First-principles data

GGA-PBEsol predicts that hafnium zirconium vanadium oxide (HfZrV₂O₈) (space group P422) has a ΔE_f of -2.9 eV atom⁻¹.

r²SCAN+D3(BJ) predicts that C₂H₆Hg (space group P2₁/c) has a cell volume per atom of 11 A^3/atom.

PET-OMAD-S (machine-learned potential) predicts that intermetallic BaYAg₄ (space group F-43m) has a G_H of 14.23 GPa, an E_VRH of 39.54 GPa, an elastic constant C11 of 74.68 GPa, an elastic constant C12 of 51.79 GPa, an elastic constant C44 of 16.46 GPa and a Hill-averaged Poisson ratio of 0.389.

r²SCAN gives V₄SnC₂Se (space group P-6m2) a cell volume per atom of 13 A^3/atom.